At the r²SCAN level, TiSi₂ (Strukturbericht C54), (011) twin boundary, Mg on Ti site (substituting on the most compressed Ti site, one solute atom per 1.13 nm², with a the shortest axis and c the longest) (remark: not checked against measurements) shows a segregation energy from a substitutional site in bulk TiSi2 (negative if bound) of 0.11 eV.